Calculated properties

[DD-PBE0 on HSE06 geometries] wurtzite aluminum nitride, B_Al–N_i complex, charge 0, spin 1/2, about Cs symmetry, nucleus: Al with 5 N at 1.86 to 2.28 Å, 2.28 Å from the atom with the most spin, mean of 2 alike (remark: the isotropic part lacks core polarization): isotropic ²⁷Al hyperfine coupling a = 21.3 MHz, axial ²⁷Al hyperfine coupling b (A∥ = a + 2b) = 2.89 MHz
[DD-PBE0 on HSE06 geometries] α-aluminium oxide (space group R-3c, rhombohedral), Ni_i, charge +1, spin 1/2, about Ci symmetry, nucleus: Al with 6 O at 1.84 to 2.01 Å and 1 Ni at 2.18 Å, 2.18 Å from the atom with the most spin, mean of 2 alike (remark: the isotropic part lacks core polarization): isotropic ²⁷Al hyperfine coupling a = -15.8 MHz, axial ²⁷Al hyperfine coupling b (A∥ = a + 2b) = 0.91 MHz